Computed values

[LAK on r²SCAN geometries] amorphous ternary oxide containing gallium and zinc in a mole ratio of 5 to 1, Ga atom (bonded to 4 O; 2.51 Å from the defect) at an O vacancy (charge +2; the missing O was bonded to 3 Ga; nearest metals Ga at 2.2 Å, Ga at 2.4 Å, Ga at 2.5 Å, Ga at 2.5 Å and Ga at 2.8 Å) (remark: such values missed their lab check; a learned potential made the glass; includes a lasting rearrangement of the glass): C_Q (e²qQ/h) of ⁷¹Ga = -21.4 MHz
[DFT (r2SCAN)] Ga₂O₃ in the amorphous state, Ga atom (bonded to 6 O; 3.93 Å from the defect) at an O vacancy (charge 0; the missing O was bonded to 3 Ga; nearest metals Ga at 1.6 Å, Ga at 1.8 Å, Ga at 2.1 Å, Ga at 3.1 Å and Ga at 3.3 Å) (remark: such values missed their lab check; a learned potential made the glass): C_Q (e²qQ/h) of ⁷¹Ga = 11.2 MHz, asymmetry parameter η of the electric field gradient tensor = 0.54
[DFT (r2SCAN)] amorphous In-Ga-Zn-O (In:Ga:Zn = 3:2:1), Ga atom (bonded to 4 O; 3.33 Å from the defect) at interstitial H (charge +1; as a hydroxyl; nearest metals In at 2.5 Å, In at 2.5 Å, In at 2.6 Å, In at 3.1 Å and Ga at 3.3 Å) (remark: such values missed their lab check; a learned potential made the glass): C_Q (e²qQ/h) of ⁷¹Ga = 22.8 MHz, asymmetry parameter η of the electric field gradient tensor = 0.65
[HSE06 on r²SCAN geometries] amorphous ternary oxide containing indium and gallium in a mole ratio of 1 to 2, Ga atom (bonded to 6 O at 1.88 to 2.20 Å), defect-free, quenched sample 7 (remark: such values missed their lab check; a learned potential made the glass): C_Q (e²qQ/h) of ⁷¹Ga = 15.2 MHz
[DFT (r2SCAN)] amorphous In-Ga-Zn-O (In:Ga:Zn = 1:4:1), Ga atom (bonded to 4 O at 1.85 to 1.86 Å), defect-free, quenched sample 8 (remark: such values missed their lab check; a learned potential made the glass): C_Q (e²qQ/h) of ⁷¹Ga = -11.8 MHz, asymmetry parameter η of the electric field gradient tensor = 0.34
[LAK on r²SCAN geometries] amorphous ternary oxide containing gallium and zinc in a mole ratio of 2 to 1, Ga atom (neighbours O at 1.83, 1.84 and 1.89 Å; H at 1.55 Å; nearest metal Ga at 2.88 Å; 1.55 Å from the defect) at interstitial H (charge -1; as H on metal; nearest metals Ga at 1.5 Å, Ga at 2.5 Å, Ga at 2.8 Å, Ga at 3.0 Å and Ga at 3.1 Å) (remark: such values missed their lab check; a learned potential made the glass; usually not the lowest form at this charge; the sign means little, as η is near 1): C_Q (e²qQ/h) of ⁷¹Ga = -15.4 MHz, asymmetry parameter η of the electric field gradient tensor = 0.99
[DFT (r2SCAN)] amorphous In-Ga-Zn-O (In:Ga:Zn = 1:2:1), Ga atom (bonded to 5 O at 1.84 to 2.06 Å), defect-free, quenched sample 7 (remark: such values missed their lab check; a learned potential made the glass): C_Q (e²qQ/h) of ⁷¹Ga = -13.9 MHz, asymmetry parameter η of the electric field gradient tensor = 0.89
[HSE06 on r²SCAN geometries] amorphous In-Ga oxide (In:Ga = 3:1), Ga atom (bonded to 6 O; 2.46 Å from the defect) at interstitial H (charge +1; as a hydroxyl; nearest metals Ga at 2.5 Å, In at 2.5 Å, Ga at 2.7 Å, In at 2.7 Å and Ga at 3.0 Å) (remark: such values missed their lab check; a learned potential made the glass; includes a lasting rearrangement of the glass): C_Q (e²qQ/h) of ⁷¹Ga = 18.1 MHz
[HSE06 on r²SCAN geometries] amorphous ternary oxide containing indium and gallium in a mole ratio of 1 to 5, Ga atom (bonded to 5 O; to 4 O without the defect; 3.49 Å from the defect) at interstitial H (charge +1; as a hydroxyl; nearest metals Ga at 2.3 Å, Ga at 2.5 Å, In at 2.8 Å, Ga at 2.8 Å and In at 3.3 Å) (remark: such values missed their lab check; a learned potential made the glass; includes a lasting rearrangement of the glass): C_Q (e²qQ/h) of ⁷¹Ga = 23.6 MHz
[LAK on r²SCAN geometries] amorphous ternary oxide containing gallium and zinc in a mole ratio of 1 to 2, Ga atom (bonded to 5 O; 3.40 Å from the defect) at an O vacancy holding one H (charge +1; as H on metal; the missing O was bonded to 4 Zn; nearest metals Zn at 1.7 Å, Zn at 2.0 Å, Zn at 2.2 Å, Zn at 2.7 Å and Zn at 3.2 Å) (remark: such values missed their lab check; a learned potential made the glass): C_Q (e²qQ/h) of ⁷¹Ga = 23.2 MHz
[DFT (r2SCAN)] amorphous ternary oxide containing gallium and zinc in a mole ratio of 1 to 1, Ga atom (bonded to 5 O; 3.93 Å from the defect) at an O vacancy (charge +2; the missing O was bonded to 2 Ga and 1 Zn; nearest metals Ga at 2.7 Å, Ga at 3.2 Å, Ga at 3.3 Å, Zn at 3.4 Å and Ga at 3.5 Å) (remark: such values missed their lab check; a learned potential made the glass; includes a lasting rearrangement of the glass): C_Q (e²qQ/h) of ⁷¹Ga = 18.2 MHz, asymmetry parameter η of the electric field gradient tensor = 0.21
[LAK on r²SCAN geometries] InGaZnO₄ in the amorphous state, Ga atom (bonded to 4 O; 3.53 Å from the defect) at an O vacancy with one H 2.4 Å away (charge -1; as H on metal; the missing O was bonded to 3 In and 1 Ga; the metals nearest to the vacant site are Ga at 1.4 Å, In at 1.9 Å, In at 2.1 Å, In at 2.5 Å and Ga at 3.4 Å) (remark: such values missed their lab check; a learned potential made the glass; it may ionize in a larger cell; metals trap two of the electrons, and in HSE06 such forms are almost never as stable as charge +1): C_Q (e²qQ/h) of ⁷¹Ga = 24.4 MHz